Crystal; Symmetry; Case; Functional; Isomeric shift of Sn referred to CaSnO3 or SnO2 [mm/s]; Sn quadrupole splitting [mm/s]; Principal EFG component V_zz at the Sn site [×10²¹ V/m²]; η_Q(Sn)
SrSnGe; P6_3/mmc, No. 194; tin-119 Mössbauer spectra; DFT (r2SCAN); 2.05; 0.84; -10.2; 0.00
Pd6Sn2P; P-62m, No. 189; tin-119 Mössbauer spectra; DFT (r2SCAN); 1.62; -0.87; 10.4; 0.00
Sc2SnS; R3m, No. 160; tin-119 Mössbauer spectra; DFT (r2SCAN); 2.15; 2.49; -30.0; 0.00
Sc6SnBi2Te3; C2/m; 119Sn Mössbauer spectrum; r2SCAN+rVV10; 1.88; 0.06; -0.77; 0.10
Hf6AlSn; P4/mmm, No. 123; tin-119 Mössbauer spectra; DFT (r2SCAN); 1.40; 0.02; -0.28; 0.00
SnTaS2; P-6m2; 119Sn Mössbauer spectrum; DFT (r2SCAN); 3.10; -1.34; 16.2; 0.00
LaMg2SnSi; I4mm, No. 107; tin-119 Mössbauer spectra; DFT (r2SCAN); 1.90; -1.39; 16.8; 0.00
BaMgSn; P4/nmm, No. 129; tin-119 Mössbauer spectra; DFT (r2SCAN); 1.86; -0.28; 3.42; 0.00